Crystal, Space group, Case, Method, Remark, Largest lasting moment of a d shell in the paramagnet [μB], Largest instantaneous moment of a d shell [μB]
Ca₃ZnMnO₆, "R3̄c, rhombohedral", "magnesium atom occupying a zinc lattice site, 1-in-4 replacement", PBEsol+DMFT, not the ground state, 2.945, 3.149